Calculated properties

Compound  Space group  Case  Method  Calculated VBM–CBM gap [eV]
Al1 B3 N4  Pmm2, No. 25  at a pressure of 1.5 GPa  HSE06@PBE  4.21
Au2Cu2InAg  I4mm  -  r2SCAN  0.00
O4 Sn3 Zn1  P4mm, No. 99  -  HSE06@PBE  1.75
Cd3 Se1 Te2  P3m1, No. 156  -2.4% strain applied along the [0001] axis  PBEsol  0.31
Ga3PSb2  C222  -  PBEsol  0.00
Al1 B1 Ga2 N4  P3m1, No. 156  at a pressure of 8 GPa  PBEsol  3.21
CuRh2O4  Fd-3m  at 9 GPa  PBEsol  0.00
B1 Nb1 Re1  Fmmm, No. 69  +3% strain applied along the [001] axis  r2SCAN  0.00